| Formula | Space group | Case | Method | Remark | Result |
|---|---|---|---|---|---|
| GaAlP2 | R3m | using the GaAlAs2 cell parameters | PET-MAD-S 1.6 (machine-learned potential) | without LO-TO splitting | maximum zone-center phonon frequency (no LO-TO splitting) 377 cm⁻¹ |
| bismuth scandate (BiScO3) | P4mm | - | rev-vdW-DF2 | - | formation energy per atom -2.48 eV per atom |
| AlN | - | sheet | PBE | - | ionization energy 5.32 eV |
| CoPd | Pmm2 | spin-unpolarized | SCAN | - | density of states within about 0.2 eV of the Fermi energy 2.653 states/eV per atom |